Simulation summary

Formula & Space group & System & Functional & Remark & Result \\
\hline
SiO$_2$-covered Si(001) & - & Si atom (bonded to 4 O at 1.61 to 1.63 Å; 3.0 Å from the defect's centre; 5.3 Å into the amorphous SiO2 from the interface) at a Si dangling bond (backed by three O) (charge 0; spin moment 1 μB; 3.1 Å into the amorphous SiO2 from the interface) in a stack & HSE06 ΔSCF & atoms' shifts narrowly missed their lab check; one small model of the interface; the mean of any spin-split line; the frozen core made Si's shifts 12% too large in test molecules & Si 2p chemical shift relative to the same atom in the absence of the defect -0.04 eV \\
monoclinic IGZO & P2/m & N–Si complex (N$_{O}$–Si$_{Ga}$), Ga and Zn ordered in rows, charge 0, on the O site with 2 Ga at 1.90 Å and 2 Zn at 1.99 to 2.34 Å, atom: Si with 3 O at 1.66 to 1.69 Å and 1 N at 1.70 Å, part of the defect & PBEsol ΔSCF on r2SCAN geometries & such values missed their lab check; the frozen core may make Si's shifts 10 to 20% too large & Si 2p core-level binding energy shift relative to substitutional Si on the Ga site in charge state +1 -0.89 eV \\
diamond cubic silicon & Fd-3m & B in an interstitial position, charge -1, atom: Si with 4 Si at 2.30 to 2.33 Å, bonded to the defect's own Si & PBEsol ΔSCF on r2SCAN geometries & such values missed their lab check; one k-point can split like atoms by about 0.3 eV; the frozen core may make Si's shifts 10 to 20% too large & change in silicon 2p binding energy from its perfect-crystal value -0.69 eV \\
SiO$_2$ on Si$_{0.5}$Ge$_{0.5}$(001) biaxially strained to the Si lattice constant & - & Si atom (bonded to 4 O at 1.60 to 1.65 Å; 4.8 Å from the defect's centre; 3.0 Å into the amorphous SiO2 from the interface) at interstitial H (charge +1; 4.8 Å into the amorphous SiO2 from the interface) in a stack & HSE06 ΔSCF & atoms' shifts narrowly missed their lab check; one small model of the interface; the alloy is an ordered stand-in; the frozen core made Si's shifts 12% too large in test molecules & Si 2p chemical shift relative to the same atom in the absence of the defect 0.69 eV \\
SiO$_2$ on Si$_{0.75}$Ge$_{0.25}$(110) biaxially strained to the Si lattice constant & - & Si atom (bonded to 4 O at 1.57 to 1.74 Å; 2.4 Å from the defect's centre; 2.2 Å into the amorphous SiO2 from the interface) at interstitial H (charge +1; 3.0 Å into the amorphous SiO2 from the interface) in a stack & PBEsol ΔSCF on HSE06 geometries & atoms' shifts narrowly missed their lab check; one small model of the interface; the frozen core made Si's shifts 12% too large in test molecules & Si 2p chemical shift relative to the same atom in the absence of the defect 1.36 eV; initial-state contribution to the Si 2p core-level shift relative to the same atom without the defect 1.42 eV; Si 2p ΔBE, final-state part (with defect minus without, same atom) -0.06 eV \\
HfO$_2$/nitrided-SiO$_2$ gate stack on Si(001) & - & Si atom (bonded to 4 Si at 2.31 to 2.47 Å; 0.0 Å from the defect's centre; 0.5 Å into the Si from the Si/SiO2 interface at the channel's upper face) at a Si dangling bond (backed by three Si) (charge -1; 0.5 Å into the Si from the Si/SiO2 interface at the channel's upper face) in a stack & HSE06 ΔSCF & atoms' shifts narrowly missed their lab check; one small model of the interface; the frozen core made Si's shifts 12% too large in test molecules & Si 2p chemical shift relative to the same atom in the absence of the defect -0.65 eV \\
SiO$_2$/4H-SiC(11-20) & - & Si atom (bonded to 4 O at 1.61 to 1.63 Å; 4.8 Å into the amorphous SiO2 from the interface) in a stack & PBEsol ΔSCF on HSE06 geometries & atoms' shifts narrowly missed their lab check; one small model of the interface; the frozen core made Si's shifts 12% too large in test molecules; includes this model's interface dipole & Si 2p BE shift (reference: mean peak position inside the 4H-SiC) 2.32 eV; initial-state Si 2p core-level BE shift with the mean line inside the 4H-SiC taken as zero 0.74 eV; final-state contribution to the Si 2p core-level shift relative to the mean line inside the 4H-SiC 1.58 eV \\
Hf$_{0.5}$Zr$_{0.5}$O$_2$ (orthorhombic, (100) orientation) on SiO$_2$ (amorphous) & - & Si atom (bonded to 3 O at 1.62 to 1.71 Å and 1 Hf at 2.99 Å; 1.3 Å from the defect's centre; 0.4 Å into the amorphous SiO2 from the interface) at an O vacancy (charge 0; 0.3 Å into the orthorhombic Hf0.5Zr0.5O2 from the interface) in a stack & r2SCAN ΔSCF on HSE06 geometries & atoms' shifts narrowly missed their lab check; one small model of the interface; the alloy is an ordered stand-in; the frozen core made Si's shifts 12% too large in test molecules & Si 2p chemical shift relative to the same atom in the absence of the defect -1.28 eV \\
GaN with SiO$_2$ films on its polar faces & - & Si atom (bonded to 4 O at 1.58 to 1.68 Å; 2.4 Å from the defect's centre; 2.4 Å into the amorphous SiO2 from the interface at the N face (000-1) of GaN) at interstitial H (charge +1; 3.6 Å into the amorphous SiO2 from the interface at the N face (000-1) of GaN) in a stack & PBEsol ΔSCF on HSE06 geometries & atoms' shifts narrowly missed their lab check; one small model of the interface; the frozen core made Si's shifts 12% too large in test molecules & Si 2p chemical shift relative to the same atom in the absence of the defect 1.50 eV; initial-state contribution to the Si 2p core-level shift relative to the same atom without the defect 1.49 eV; Si 2p ΔBE, final-state part (with defect minus without, same atom) 0.01 eV \\
Si$_4$O$_5$N$_2$-covered Si(001) & - & Si atom (bonded to 1 O at 1.65 Å and 3 Si at 2.35 to 2.37 Å; 4.1 Å from the defect's centre; 2.3 Å into the Si from the interface) at interstitial H (charge -1; 0.7 Å into the Si from the interface) in a stack & HSE06 ΔSCF & atoms' shifts narrowly missed their lab check; one small model of the interface; the frozen core made Si's shifts 12% too large in test molecules & Si 2p chemical shift relative to the same atom in the absence of the defect -0.29 eV \\
4H-silicon carbide & P6$_3$mc & P–N complex (P$_{C}$–N$_{i}$), 4H polytype, charge 0, on the C site with 4 Si at 1.88 to 1.90 Å, atom: Si with 3 C at 1.87 to 2.05 Å, 1 N at 2.06 Å and 1 P at 2.14 Å, 2.1 Å from the defect & r2SCAN ΔSCF & such values missed their lab check; the frozen core may make Si's shifts 10 to 20% too large & Si 2p binding energy shift with respect to the corresponding site in the pristine bulk -0.01 eV; Si 2p core-level binding energy shift relative to the average over Si sites in the perfect crystal -0.03 eV; initial-state contribution to the Si 2p core-level shift relative to the same site in the perfect crystal 0.14 eV; screening contribution to the Si 2p binding-energy shift with respect to the corresponding site in the pristine crystal -0.15 eV \\
orthorhombic disilicon dinitride oxide & Cmc2$_1$ & vacancy on the Si sublattice, charge -4, atom: Si with 3 N at 1.59 to 1.77 Å and 1 O at 1.66 Å, 2.9 Å from the defect & HSE06 ΔSCF on r2SCAN geometries & such values missed their lab check; the frozen core may make Si's shifts 10 to 20% too large & change in silicon 2p binding energy from its perfect-crystal value -3.70 eV \\
amorphous La$_2$O$_3$ film on amorphous SiO$_2$ & - & Si atom (bonded to 4 O at 1.61 to 1.66 Å; 0.5 Å into the amorphous La2O3 from the interface) in a stack & HSE06 ΔSCF & atoms' shifts narrowly missed their lab check; one small model of the interface; the frozen core made Si's shifts 12% too large in test molecules; includes this model's interface dipole & ΔE$_B$(Si 2p) referenced to the average line position inside the a-SiO$_2$ layer -1.71 eV \\
quartz (silica) & P3$_2$21 & Si-site vanadium, charge +1, atom: Si with 4 O at 1.60 to 1.68 Å, 3.2 Å from the defect & PBEsol ΔSCF on r2SCAN geometries & such values missed their lab check; the frozen core may make Si's shifts 10 to 20% too large & change in silicon 2p binding energy from its perfect-crystal value 0.93 eV \\
HfO$_2$/SiO$_2$ gate stack on Si$_{0.75}$Ge$_{0.25}$(001) biaxially strained to Si & - & Si atom (bonded to 3 O at 1.62 to 1.67 Å and 1 Si at 2.52 Å; 1.4 Å from the defect's centre; 2.4 Å into the amorphous SiO2 from the Si0.75Ge0.25/SiO2 interface at the channel's upper face) at an O vacancy (charge 0; 2.2 Å into the amorphous SiO2 from the Si0.75Ge0.25/SiO2 interface at the channel's upper face) in a stack & PBEsol ΔSCF on HSE06 geometries & atoms' shifts narrowly missed their lab check; one small model of the interface; the alloy is an ordered stand-in; the frozen core made Si's shifts 12% too large in test molecules; includes this model's interface dipole & Si 2p core-level shift relative to the mean binding energy inside defect-free Si$_{0.75}$Ge$_{0.25}$ 2.86 eV; initial-state term of the Si 2p XPS chemical shift, measured from the mean peak position within the Si$_{0.75}$Ge$_{0.25}$ layer of the defect-free model 1.42 eV; final-state contribution to the Si 2p binding-energy shift relative to the mean line inside defect-free Si$_{0.75}$Ge$_{0.25}$ 1.44 eV \\
wurtzite GaN & P63mc & Si on Ga's site next to interstitial N, charge 0, atom: Si with 4 N at 1.66 to 1.79 Å, part of the defect & PBEsol ΔSCF on r2SCAN geometries & such values missed their lab check; the frozen core may make Si's shifts 10 to 20% too large & Si 2p core-level binding energy shift relative to substitutional Si on the Ga site in charge state +1 -1.07 eV \\